Calculated properties

Calculations on LiCaN (space group P42/mmc) with DFT-r2SCAN yield a calculated direct band gap of 2.02 eV. Calculations on monoclinic AlTi₃N₅ (space group Cm) with DFT-HSE06 yield a calculated direct band gap of 1.81 eV. Calculations on monoclinic S₂N₂ (space group P2₁/c) with DFT-HSE06 yield a calculated direct band gap of 3.89 eV. With DFT-HSE06, we obtain for trigonal LaAlTeO₆ (space group P312) a calculated direct band gap of 5.90 eV, a density ρ of 5.58 g/cm^3 and a formation energy ΔEcp relative to the most competing phases of -37 meV per atom. With DFT-r2SCAN, we obtain for MgCr3HfN5 (space group P21/m) a calculated direct band gap of 1.02 eV. Calculations on trigonal SrZnBiH (space group P3m1) with DFT-HSE06 yield a calculated direct band gap of 1.11 eV. With DFT-HSE06, we obtain for monoclinic K₂Ba₄S₅ (space group P2/m) a calculated direct band gap of 2.72 eV. With DFT-HSE06, we obtain for monoclinic SbBO₃ (space group Pc) a calculated direct band gap of 4.55 eV. Calculations on CsBaLa3Sb2TeSeS (space group R3m) with DFT-HSE06 yield a calculated direct band gap of 1.23 eV, a density ρ of 5.28 g/cm^3 and a formation energy ΔEcp relative to the most competing phases of 76 meV per atom. With DFT-r2SCAN, we obtain for tetragonal Na₅Fe₃O₈ (space group P4₃2₁2) a calculated direct band gap of 0.90 eV. Calculations on orthorhombic Li₄MnGaAs₃ (space group Pmmn) with r2SCAN+rVV10 yield a calculated direct band gap of 0.85 eV. With r2SCAN+rVV10, we obtain for trigonal TlFe₃S₃ (space group P3̄) a calculated direct band gap of 0.33 eV. Calculations on monoclinic Li₃SbO₄ (space group P2/c) with DFT-HSE06 yield a calculated direct band gap of 5.38 eV, a density ρ of 4.56 g/cm^3 and a formation energy ΔEcp relative to the most competing phases of -35 meV per atom. Calculations on monoclinic CsBiO₂ (space group C2/c) with r2SCANh yield a calculated direct band gap of 3.39 eV and a density ρ of 6.37 g/cm^3. Calculations on tetragonal Sr₂CuO₂Br₂ (space group I4/mmm) with DFT-r2SCAN yield a calculated direct band gap of 1.17 eV. Calculations on triclinic NiCoV₂O₆ (space group P1) with r2SCAN+rVV10 yield a calculated direct band gap of 0.39 eV.